Calculated properties

RPBE//r2SCAN+rVV10 run on low-cristobalite SiO2(101) with 4.9 single silanol groups per square nanometre, reaction O-HfI3* + H2S → O-HfI2(SH)* + HI (co-reactant's ligand exchange; following O-H* + HfI4 → O-HfI3* + HI; the grafted Hf is bonded to one O and one OH of the surface), periodic surface cell, 1.63 nm² (remark: r2SCAN+rVV10 missed its lab check on barriers) finished: activation barrier (from the adsorbed state) = 0.98 eV, transition-state energy (relative to the separated reactants) = 0.79 eV, reverse barrier (from the adsorbed products) = 0.21 eV, overall barrier (largest rise from any state to a later one, desorption included) = 0.98 eV